compound & space group & system & theory & remark & result \\
\hline
tetragonal Ag1 B1 Se2 (110) surface & No. 122 & thickness t = 10.0 Å & DFT (PBEsol) & - & ionization potential 5.4 eV \\
orthorhombic Pd1 Sr4 Zn3 & No. 25 & neutral vacancy on the strontium sublattice (VSr) (next to 2 Pd and 4 Zn), 32-atom supercell, referenced to the pure elements & PET-OMAD-S (machine-learned potential) & - & E_form 1.7 eV \\
L12 TaRh3 & No. 221 & substitutional manganese on the rhodium site (MnRh), 1/24 substitution & r²SCAN+rVV10 & - & N(E) within ~0.4 eV of EF 0.542 states/eV per atom; spin polarization P close to the Fermi level 5.54 %; total spin moment per cell 3.117 Bohr magnetons; maximum atom-resolved spin moment 3.637 Bohr magnetons \\
Co3PdN & Pm-3m & In substituting for Pd, 1 in 8 & r2SCAN meta-GGA & - & ΔE_sub 0.3 eV \\
monoclinic Cs2 Rb2 S1 Se4 Te1 & No. 8 & - & MACE-MPA-0 (machine-learned potential) & - & GH 4.47 GPa; Hill Young's modulus EH 11.82 GPa; largest normal-mode wavenumber at the simulation cell's Brillouin-zone center 328.7 1/cm; ΔH_mix relative to Rb4TeSSe4 (Cm) and Cs4TeSSe4 (Cm) 3.580 meV/atom; Poisson's ratio (Voigt–Reuss–Hill average) 0.322; polycrystalline longitudinal elastic wave velocity vl 2.113 km s⁻¹ \\
tetragonal Al4 Cu1 Ru3 & No. 123 & neutral vacancy on the ruthenium sublattice (VRu) (site 1 of 3), 32-atom supercell, referenced to the pure elements & HSE06 hybrid DFT & doubtful: it includes the strain energy of another functional's geometry & E_form 1.6 eV \\
tetragonal Ba1 Br1 H5 O3 & No. 129 & substitutional sulfur on the bromine site (SBr), 1/4 substitution & r²SCAN+D3(BJ) & - & ΔE_sub 2.9 eV \\
orthorhombic hafnia & No. 29 & substitutional yttrium on the hafnium site (YHf), 6.25% Y doping & AM05 & doubtful: the moment doesn't fit the electron count, so bands are partly filled on this k-mesh & total spin moment per cell 0.791 Bohr magnetons; maximum atom-resolved spin moment 0.062 Bohr magnetons \\
IrRh8 & I4/mmm & (001) surface, 3.8 Å film & HSE06 hybrid DFT & - & work function φ 5.2 eV \\
zircon-type holmium phosphate (110) surface & - & thickness t = 4.9 Å & HISS & - & electron affinity (EA) 2.4 eV \\
monoclinic Ba4 Cl4 Si1 (110) surface & No. 12 & thickness t = 13.2 Å & DFT (PBEsol) & - & surface formation energy 0.5 J/m² \\
Ga2B4As3Sb3 & P3m1 & neutral Sb vacancy (site 3 of 3), 36-atom cell & r2SCAN meta-GGA & - & average outward breathing displacement of the defect's nearest neighbours -0.100 Å; largest displacement of a host atom 2.920 Å \\
orthorhombic Bi3 Sr2 & No. 52 & - & HSEsol & - & N(E) within ~0.4 eV of EF 0.265 states/eV per atom \\
tetragonal Co1 Fe3 & No. 139 & - & r2SCAN meta-GGA & - & N(E) within ~0.4 eV of EF 0.424 states/eV per atom; spin polarization P close to the Fermi level -37.09 %; maximum atom-resolved spin moment 2.761 Bohr magnetons \\
tetragonal Ba3 In4 Ir4 & No. 121 & neutral indium antisite on the iridium site (InIr), 33-atom supercell, referenced to the pure elements & PET-OMat-S (machine-learned potential) & - & E_form 0.3 eV \\
monoclinic Al1 In2 Ir4 Sn3 & No. 10 & - & r2SCAN meta-GGA & - & mass density 12.25 g/cm³; average nearest-neighbor distance 2.664 Å; a-axis length 5.567 Å; lattice constant b 4.388 Å; unit cell dimension c 7.667 Å; ∠(a, c) of the conventional cell 90.18 degrees \\
In4AlP4Sb & I-4m2 & (100) surface, 4.2 Å film & HSEsol+SOC & doubtful: this k-mesh is coarse for a metal & electron affinity (EA) 3.4 eV \\
AlB2-type zirconium diboride & - & substitutional iridium on the zirconium site (IrZr), 1/8 substitution & HSE06 hybrid DFT & doubtful: it includes the strain energy of another functional's geometry & ΔE_sub 5.3 eV \\
trigonal Al1 Cl1 S1 & No. 156 & atomically thin sheet, 3L & HSE06+D3 & - & average nearest-neighbor distance 2.143 Å; vertical distance between the top and bottom atoms 16.00 Å; mean interlayer spacing ⟨d⟩ 6.478 Å \\
Cd2ZnSe3 & Imm2 & (010) surface, 18.9 Å film & r²SCAN+D3(BJ)-ATM & - & surface formation energy 0.5 J/m² \\
rhombohedral B4 Ni1 & No. 166 & - & PET-OMat-S (machine-learned potential) & - & incompressibility 241 GPa \\
Sc4IrCoNi2 & R-3m & - & r²SCAN+rVV10 & - & formation energy -0.6 eV per atom \\
monoclinic Al1 Fe2 Pd8 (100) surface & No. 12 & thickness t = 13.2 Å & r2SCAN meta-GGA & - & work function φ 4.3 eV \\
rhombohedral Se2 Te1 & No. 166 & atomically thin sheet, 2L & HSE06+D3 & - & ionization potential 5.8 eV \\